Calculated properties

In the lab, undoped MgSiO3 (enstatite, Pbca) shows a band gap of 8.8 eV (300 K, normal-incidence specular reflectance). At the DFT (r2SCAN) level, Te substituting for Si in akimotoite (MgSiO3) in R-3 (1 in 8) shows a calculated maximum gap around the Fermi energy of 3.826 eV and a calculated HOMO-LUMO gap of 3.826 eV.